Q: What does PBEsol give for the (100) surface of Y2AuSi2 in P4/mbm (6.8 Å film)?
A: The surface formation energy is 1.4 J m⁻².

Q: What does r2SCAN give for tetragonal HfTa4Nb5 (101) in No. 123 (6.4 Å film)?
A: The average nearest-neighbor distance is 2.705 angstrom, the film thickness t from the outermost nuclear positions is 5.496 angstrom and the shortest interatomic distance d_min is 2.558 angstrom.

Q: What does HSE12 give for the (100) surface of Al3PAs2 in I-4m2 (4.0 Å film)?
A: The ionization potential is 6.4 eV.

Task: estimate the PBEsol result for a neutral Au vacancy (site 1 of 4) in Pd2Au8Al in P-1 (33-atom cell).
Answer: N(E) within ~0.4 eV of E_F 0.374 states/eV per atom

Q: What does r2SCAN+D3(BJ)-ATM give for neutral V_Ir in rhombohedral Na2LiIrCl6 in No. 146 (40-atom cell, from the pure elements)?
A: The E_f is 3.8 eV.

Task: estimate the OFR2 result for orthorhombic IrGaGe2 (001) in No. 63 (11.7 Å film).
Answer: N(E) within ~0.2 eV of E_F 0.328 states/eV per atom

Task: estimate the r2SCAN result for orthorhombic B4N3P in No. 38.
Answer: a 2.728 angstrom, lattice parameter b 5.525 angstrom and lattice constant c 7.795 angstrom

Q: What does PBEsol give for trigonal WTi2S6 in No. 162?
A: The a is 5.946 angstrom, the lattice constant c is 5.295 angstrom, the ρ is 4.833 g/cm³, the average nearest-neighbor distance is 2.373 angstrom and the average distance between Ti and its 6 nearest neighbours is 2.401 angstrom.